According to rev-vdW-DF2, the NO(a) → N(a) + O(a) dissociation step on the Rh(111) facet (remark: this method missed its lab check) has an activation energy (Ea) relative to the adsorbed reactant state of 1.52 eV.
According to LC-ωPBE-D3(BJ)/SMD//B3LYP-D4, the aqueous cleavage of the Si-O bond of Si(OH)3-OSi(OH)3 (a cluster model of SiO2) by HF2⁻ (4 further explicit waters, etchant at 1 mol/L, associative path) (remark: this method missed its lab check) has a ΔG‡(25 °C, largest rise from reactants or any earlier minimum) of 44.6 kJ mol⁻¹ and a common logarithm of the transition-state theory (TST) rate per bond per second in 1 molar etchant at 25 °C of 5.0.
According to optB88-vdW//rev-vdW-DF2, SiHCl3 on Co(0001) (remark: the same calculation in rev-vdW-DF2 missed its lab check; some starts fell apart, so it may be short-lived) has an adsorption energy ΔE_ads (exothermic negative) of -0.53 eV and a ΔEf (vs. HCl(g), SiH4(g), H2(g)) of -3.03 eV.
According to rev-vdW-DF2, AlH(CH3)F adsorbed on the Al-terminated Al3Ta(110) surface has a change in zero-point energy upon adsorption of 0.05 eV, a total net Bader charge summed over the adsorbate atoms of -0.85 e, a change in work function due to adsorption of one adsorbate per 1.4 nm² of 0.14 eV and a harmonic ν_max of the adsorbate of 3004 cm⁻¹.
At the r²SCAN ΔSCF level, an In atom (neighbours O at 2.11, 2.15, 2.26 and 2.28 Å; H at 1.76 Å; nearest metal Zn at 3.00 Å; 1.76 Å from the defect) at an O vacancy holding one H (charge +1; as H on metal; the missing O was bonded to 3 In and 1 Zn; nearest metals In at 2.0 Å, In at 2.3 Å, In at 2.5 Å, Zn at 2.6 Å and Zn at 2.6 Å) in In-Zn-O in the amorphous phase (In:Zn at. ratio 1:1) (remark: not checked against measurements; a learned potential made the glass; without the cell's charged background, about 0.2 eV higher per unit of positive charge) shows an In 3d core-level shift (CLS) from the mean In binding energy in the pristine film of 0.02 eV.
According to HSE06, C replacing N in monoclinic ordered Ga0.125Al0.875N (Cm) (ordered alloy, substitution at a 2a site surrounded by 3 aluminum and 1 gallium atoms, on average 1.91 Å away) (remark: not checked against measurements) has a ZPL energy for electron capture by the 0 charge state of 3.70 eV, a structural relaxation energy after a defect of charge 0 captures an electron of 0.73 eV, a ⟨ħω⟩ (e⁻ capture, initial q = 0) of 73 meV, a lower limit of the Huang-Rhys parameter for electron capture at q = 0 of 9.9, a classical energy barrier to non-radiative electron capture by the defect in charge state 0 of 3.04 eV and a PL peak position for radiative electron capture by the 0 charge state of 2.97 eV.
According to r²SCAN ΔSCF on r²SCAN+rVV10 geometries, a B atom (bonded to 3 Cl, and to Si of the surface) of intact adsorbed BCl3 on clean Si(100)-p(2×2) surface with asymmetric dimers (surface coverage 0.85 nm⁻²) (remark: its lab check passed, but had no case like this; at best metastable, as a reacted form is lower) has a BE(B 1s) relative to E_vac of the surface prior to adsorption (single-line experimental calibration) of 195.53 eV.
According to ωB97M-V/C-PCM//B3LYP-D4, the splitting of GeH2(SiH3)-SiH3 (model cluster for SiGe) at its Ge–Si bond by the OH⁻ anion together with the N(CH3)4⁺ cation in aqueous medium (1 M pre-complexed etchant, +3 explicit H2O, direct reaction, no adduct formed) (remark: this method missed its lab check; no saddle was found, so a constrained structure stands in for it) has a Gibbs free energy ΔG of transition state 1 (where Ge–O forms, Ge–Si breaks and H is transferred) relative to the reactants at infinite separation at 25 °C of 97.9 kJ mol⁻¹.
At the rev-vdW-DF2 level, (CH3)3CNH2 on Mo(111) (remark: this method missed its lab check) shows an adsorption energy ΔE_ads (exothermic negative) of -1.38 eV and a ΔEf (vs. CH4(g), NH3(g), H2(g)) of 1.22 eV.
At the HSE06 level, C on Si's site next to N on O's site in α-quartz SiO2 (P3221) (charge 0, spin 1/2, about C1 symmetry, nucleus: Si with 4 O at 1.61 to 1.64 Å, 3.62 Å from the atom with the most spin) (remark: the isotropic part lacks core polarization) shows an isotropic part of the ²⁹Si hyperfine tensor of -2.67 MHz and an anisotropic part b of the silicon-29 hyperfine interaction (where A∥ = a + 2b) of -0.72 MHz.
At the r²SCAN+rVV10 level, wz-GaN:Zn,Nb with 33.3% Zn and 16.7% Nb as percentages of all cation sites (stress-free, single Ga24Zn16Nb8N48 special quasirandom structure, lowest-barrier path found without constraints for polarization reversal in 48 formula units) shows a volume per cation at the transition state of 24.41 Å3, an axial ratio c/a at the transition state of 1.609 and a calculated energy band gap (at the transition state) of 1.42 eV.
According to LC-ωPBE-D3(BJ)/SMD//B3LYP-D4, the splitting of the Ge–Ge bond of the SiGe model cluster GeH(SiH3)2-GeH3 on reaction with the F⁻ anion under aqueous conditions (with 3 extra water molecules treated explicitly, 1 mol L⁻¹ etchant, direct pathway involving no adduct) (remark: this method missed its lab check; the change with temperature is unreliable; ωB97M-V's barriers for Ge and SiGe are far above those from measured etch rates) has a common logarithm of the transition-state theory (TST) rate per bond per second in 1 molar etchant at 80 °C of -15.0.
At the HSE06 level, interstitial N2 in amorphous Ga-Zn-O (Ga:Zn = 1:5) (cavity-adjacent position occupied in the 0 charge state by molecular N2, with a 2.44 Å Zn–N bond and the second N uncoordinated by metal, εF at the CBM, chemical potential taken from N2 gas) (remark: a learned potential made the glass; not checked against measurements; without dispersion; one site in one model) shows a formation energy at charge 0 of 1.12 eV.
At the ωB97M-V/SMD//B3LYP-D4 level, the intermediate in the aqueous cleavage of the Si-O bond of Si(OH)3-OSiH3 (a cluster model of SiO2) by acid hydrolysis with H3O⁺ (no further explicit waters, etchant at 1 mol/L, associative path; at this point: adduct) shows a Si-O Wiberg bond order (bond to the leaving group) of 0.38, an IAO charge on the central Si atom of 1.92 e and an IAO partial charge of the leaving oxygen atom of -0.80 e.
At the r2SCAN level, the nearest metal to an H on metal at an O vacancy holding one H (charge -1; with two electrons trapped on metals) in In-Zn-O in the amorphous phase (In:Zn at. ratio 1:3) (remark: such values missed their lab check; a learned potential made the glass; most sites may ionize in a larger cell; some sites include a lasting rearrangement of the glass; most sites are probably less stable than at charge +1) shows an average absolute value of e²qQ/h (C_Q) for ⁶⁷Zn at 8 such sites occupied by zinc of 22.2 MHz, a ⁶⁷Zn NMR quadrupolar coupling magnitude abs(C_Q), lowest of 8 Zn sites of 14.2 MHz, a highest absolute value of C_Q(⁶⁷Zn) across 8 Zn-occupied sites of 33.9 MHz and a 1σ dispersion in the magnitude of C_Q (e²qQ/h) for ⁶⁷Zn over 8 zinc sites of 6.7 MHz.
According to ωB97M-V//ωB97X-D3(BJ), the gas-phase dissociation AsMe2(NCO) → AsMe2 + NCO (remark: not checked against measurements) has a bond dissociation energy D_0 of 3.48 eV.